Calculated properties

GGA-PBEsol run on tetragonal PtPd3 [I4/mmm, #139], H_i[0] center, 32-atom cell finished: density of states within about 0.4 eV of the Fermi level = 1.584 states/eV per atom
r²SCAN run on CsAuS [Cmcm], (100) surface, 10.4 Å film finished: ionization potential = 4.04 eV
optB88-vdW run on tetragonal PdCo2Ge2(101) [P4/mbm, #127], 8.8 Å film (remark: doubtful: it includes the strain energy of another functional's geometry) finished: surface energy = 1.60 J/m2
optB88-vdW run on orthorhombic ZrTiTa2N4 [Pmm2, #25] finished: density of states within about 0.4 eV of the Fermi level = 0.379 states/eV per atom
AM05 run on monoclinic YPTe [P21/m, #11] finished: density of states within about 0.4 eV of the Fermi level = 0.282 states/eV per atom
LAK run on InAl3P4 [P-4m2], Pb substituting for In, 1 in 4 (remark: doubtful: it includes the strain energy of another functional's geometry) finished: substitution energy = 2.14 eV
GGA-PBEsol run on rhombohedral HfTa2Nb2(10-11) [R-3m, #166], 11.7 Å film finished: work function = 3.81 eV
r2SCAN50 run on orthorhombic SrMg2AsP [Cmmm, #65] finished: calculated band gap = 3.03 eV